DFT results

| formula | space group | system | method | remark | result |
|---|---|---|---|---|---|
| 4H-SiC | P63mc, no. 186 | Cr_{Si}, 4H polytype, charge 0, spin 1, on the quasi-cubic site of Si, about C3v symmetry, nucleus: Si with 4 C at 1.88 to 1.90 Å, 3.12 Å from the atom with the most spin, mean of 3 alike | HSE06 | - | net unpaired spin inside the atomic Voronoi polyhedron 0.008 electrons; l = 0 projected spin population in the atom's PAW sphere 0.003 electrons; l = 1 component of the spin population in the atom's PAW sphere 0.005 electrons; d-orbital spin population in the atom's PAW sphere -0.001 electrons |
| diamond cubic Si | Fd-3m | B on Si's site next to interstitial Cr, charge +1, spin 2, about Cs symmetry, nucleus: Si with 1 B at 2.19 Å, 3 Si at 2.38 to 2.45 Å and 1 Cr at 2.61 Å, 2.61 Å from the atom with the most spin | PBEsol on HSE06 geometries | - | net unpaired spin inside the atomic Voronoi polyhedron 0.059 electrons |
| β-Si3N4 | P63/m | As on Si's site, charge -2, spin 1/2, about C1 symmetry, nucleus: Si with 4 N at 1.70 to 1.76 Å, 2.91 Å from the atom with the most spin | PBEsol on HSE06 geometries | this charge is never the stable one | net unpaired spin inside the atomic Voronoi polyhedron 0.015 electrons |
| monoclinic HfO2 | P21/c | W on Hf's site, charge -1, spin 3/2, about C1 symmetry, nucleus: Hf with 7 O at 2.04 to 2.24 Å, 3.41 Å from the atom with the most spin | PBEsol on HSE06 geometries | - | net unpaired spin inside the atomic Voronoi polyhedron 0.011 electrons |
| α-quartz SiO2 | - | Al_{Si}–Cu_{i} pair, charge -1, spin 1/2, about C2 symmetry, nucleus: Si with 4 O at 1.65 to 1.72 Å and 1 Cu at 2.30 Å, 2.3 Å from the atom with the most spin | r2SCAN on HSE06 geometries | this charge is never the stable one | net unpaired spin inside the atomic Voronoi polyhedron 0.214 electrons |
| ordered Hf0.5Zr0.5O2 | Pc, no. 7 | Al_{Hf}–Vac_{O} pair, polar orthorhombic phase, Hf and Zr in alternate (001) planes, charge 0, spin 1/2, on the O site with 2 Hf and 2 Zr at a mean 2.19 Å, about C1 symmetry, nucleus: Zr with 6 O at 2.03 to 2.26 Å, 3.52 Å from the atom with the most spin | HSE06 | - | net unpaired spin inside the atomic Voronoi polyhedron 0.241 electrons; l = 0 projected spin population in the atom's PAW sphere 0.019 electrons; l = 1 component of the spin population in the atom's PAW sphere 0.007 electrons; d-orbital spin population in the atom's PAW sphere 0.093 electrons; atomic f spin population ρf (PAW sphere) 0.001 electrons |
| Si2N2O | Cmc21, no. 36 | B_{Si}, charge +1, spin 1, about C1 symmetry, nucleus: Si with 1 O at 1.61 Å and 3 N at 1.70 to 1.82 Å, 3.4 Å from the atom with the most spin, mean of 2 alike | DD-PBE0 on HSE06 geometries | - | net unpaired spin inside the atomic Voronoi polyhedron -0.004 electrons |